- ScPS (No. 129), using the ScAsS cell parameters: r2SCAN (remark: without LO-TO splitting) highest zone-center phonon 272 cm-1
- InGa4Sb5 (R3m), at 1.5 GPa: PBEsol (remark: without LO-TO splitting) highest zone-center phonon 223 cm-1